LAK on r2SCAN geometries run on reduced-density amorphous InGaZnO4 (ρ = 5.53 g cm⁻³), In atom (neighbours O at 2.09, 2.17, 2.20 and 2.21 Å; nearest metal Zn at 2.85 Å; 1.83 Å from the defect) with the most spin in its sphere at an O vacancy holding one H (charge 0; as H on metal; the missing O was bonded to 3 In and 1 Zn; nearest metals In at 1.8 Å, Zn at 2.2 Å, In at 2.5 Å, In at 2.7 Å and In at 2.8 Å) (remark: not checked against measurements; a learned potential made the glass; it may ionize in a larger cell; the isotropic part lacks core polarization; this form is never the stable one in HSE06) finished: ¹¹⁵In Fermi contact hyperfine coupling = 2492 MHz, smallest-magnitude principal value of the ¹¹⁵In hyperfine tensor = 2405 MHz, ¹¹⁵In A-tensor principal value (middle by absolute value) = 2407 MHz, A_max(¹¹⁵In) (hyperfine principal value of largest magnitude) = 2665 MHz